DFT results

formula & symmetry & system & functional & Seebeck coefficient with 10²⁰ holes per cm³ at 300 K from the bands alone [μV/K] & conductivity mass with 10²⁰ holes per cm³ at 300 K [mₑ] & complexity factor with 10²⁰ holes per cm³ at 300 K & peak power factor with holes at 300 K for 10 fs [μW/(cm K²)] & peak power factor with holes at 300 K for 10 fs along the best axis [μW/(cm K²)] & ratio of the best axis's peak power factor with holes at 300 K to the worst axis's at that doping \\
\hline
orthorhombic Ac$_{2}$BiO$_{2}$ & Cmce & temperature: 300, bands: hse06, doping: 20 & Boltzmann transport at a constant relaxation time (r2SCAN's bands fitted to HSE06's, with spin-orbit coupling) & 186 & 0.23 & 22.3 & 43.0 & 70.5 & 364.0 \\